First-principles data

Q: What does transition-state theory on r²SCAN+rVV10 give for (cyclopentadienyl)tris(dimethylamido)hafnium adsorbed on a full inhibitor layer of trichloro(propyl)silane (bound by Si(nPr)Cl3 + H* → SiC3H7Cl2* + HCl; 2.5 per nm²) on amorphous HfO<sub>2</sub> surface with an OH density of 6.7 nm⁻² (cell footprint 1.19 nm²) (remark: not checked against measurements; one patch of a glass that a learned potential made; with estimated vibrations)?
A: The activation energy of non-dissociative desorption at 250 °C (Arrhenius) is 0.67 eV, the log10 of the pre-exponential for desorption of the adsorbed molecule without reaction, in s⁻¹, at 250 °C is 19.1, the log10 k<sub>des</sub> (k<sub>des</sub> in s⁻¹) for desorption of the intact molecule at 150 °C is 11.1 and the log10 k<sub>des</sub> (k<sub>des</sub> in s⁻¹) for desorption of the intact molecule at 250 °C is 12.6.

Q: What does vdW-DF2 give for HNMe2 adsorbed on bare θ-TaN(0001), ending in Ta (associative (non-dissociative) adsorption at 1.12 nm⁻²) (remark: the same calculation in r2SCAN+rVV10 missed its lab check; the surface is metastable, as it has a lower form)?
A: The binding energy to the surface (negative if bound) is -1.07 eV.

Q: What does r2SCAN give for the vacancy–H complex (v<sub>Si</sub>–H<sub>i</sub>) in 4H-SiC in P6<sub>3</sub>mc (4H polytype, charge -2, C1 but nearly Cs symmetry, local vibrational mode: the 2nd highest of 3, a bend or wag of H across its bond to C)?
A: The ¹²C→¹³C isotope shift of the harmonic frequency for one C atom 1.10 Å from the defect's H is -6.8 cm⁻¹.

Q: What does r2SCAN give for an O atom (bonded to 4 In; 2.94 Å from the defect) at an O vacancy holding one H (charge +1; as H on metal; the missing O was bonded to 1 In and 2 Zn; nearest metals Zn at 1.8 Å, In at 2.2 Å, Zn at 2.9 Å, Ga at 3.1 Å and Ga at 3.2 Å) in a-InGaZnO<sub>4</sub> at a low density of 5.24 g/cm³ (remark: such values missed their lab check; a learned potential made the glass)?
A: The ¹⁷O C_Q is 2.29 MHz and the asymmetry parameter of the nuclear quadrupole interaction is 0.56.

Task: estimate the r²SCAN+rVV10 result for (benzene)(1,3-cyclohexadiene)ruthenium adsorbed on amorphous SiO<sub>2</sub> surface with an OH density of 4.1 nm⁻² (cell footprint 1.45 nm²) (remark: one patch of a glass that a learned potential made; the slab has a lower form).
Answer: change in the cell's dipole moment on adsorption (positive if its positive end points outward) 0.21 e Å, adsorption-energy ZPE correction 0.05 eV and adsorption entropy from harmonic vibrational frequencies at 250 °C and 1 bar -191 J/(mol K)

Task: estimate the ωB97X-D3(BJ) result for gaseous Si(SiMe3)Cl3⁻ (doublet, anion of: trichloro(trimethylsilyl)silane).
Answer: r(Si-Si) 2.330 angstrom, shortest Si–Cl bond length (central atom to ligand) 2.128 angstrom, longest centre–ligand distance r<sub>max</sub>(Si–Cl) 2.290 angstrom, smallest Cl-Si-Cl angle (at the central atom) 98 degrees, largest Cl-Si-Cl angle (at the central atom) 159 degrees and smallest Cl-Si-Si angle (at the central atom) 95 degrees

Task: estimate the r2SCAN result for S substituting for W at the coincidence interface of tetragonal WSi2(110) with Ta-terminated WC-type TaN(0001) (one solute atom per 0.71 nm², matched at 4:9 surface cells, rotated by 0.2°, TaN strained by 3.1% and 2.3%) (remark: not checked against measurements; an idealized interface, with no sites tried inside the TaN; the host has moments that may be an artifact; the conductor would break within itself first).
Answer: bulk-to-surface segregation energy (substitutional in WSi<sub>2</sub> to the TaN fracture face, negative when the surface is preferred) -8.37 eV

Task: estimate the harmonic transition-state theory on r²SCAN+rVV10//rev-vdW-DF2 result for cyclo[C(CCH)CCHCHCH]* + * → cyclo[C(CC)CCHCHCH]* + H* on CoAl(110) (Al/Co-terminated) (remark: the same calculation in rev-vdW-DF2 missed its lab check on barriers; the slab's lower magnetic state isn't used).
Answer: log10 of the forward rate constant in s⁻¹ at 200 °C 3.2, log10 of the forward rate constant in s⁻¹ at 300 °C 5.0, log10 of the forward rate constant in s⁻¹ at 400 °C 6.3 and base-10 logarithm of the per-site reverse rate constant in s⁻¹ at 300 °C and unit coverages 4.8

Task: estimate the harmonic transition-state theory on RPBE//rev-vdW-DF2 result for the reaction Al(CH3)3Cl* + Cu* → Al(CH3)2Cl* + Cu(CH3)* on Cu(111) (remark: the saddle is only one stage's, and another may be higher; a lower minimum than the products' lies just after the saddle; DFT didn't follow the whole path).
Answer: base-10 logarithm of the per-site reverse rate constant in s⁻¹ at 300 °C and unit coverages 7.8

Q: What does PBEsol give for Si substituting for Ru at the Σ5 (210)[001] symmetric tilt grain boundary in CsCl-type RuAl (0.84 solute atoms per nm²) (remark: not checked against measurements)?
A: The segregation energy at the most favorable site relative to the corresponding bulk RuAl site, negative if segregating is -2.34 eV.

Q: What does B2GP-PLYP-D3(BJ)//ωB97X-D3(BJ) give for the gas-phase ion-pair formation e⁻ + WCp(CO)(NO) → W(CO)(NO)⁺ + Cp⁻ + e⁻ (remark: not checked against measurements; the double hybrid and the other functionals disagree; a ground state's spin is unsure)?
A: The thermochemical threshold at 0 K is 11.60 eV.

Task: estimate the DD-r²SCAN result for the S–Cl complex (S<sub>Si</sub>–Cl<sub>i</sub>) in c-Si (net magnetization 0 μB (q = +1), 1 μB (q = 0)) (remark: it has rearranged away from the named sites; such values missed their lab check).
Answer: vertical optical transition energy for electron ionization at q = 0 0.71 eV and E<sub>em</sub>^vert (h⁺ capture, initial q = 0) 0.44 eV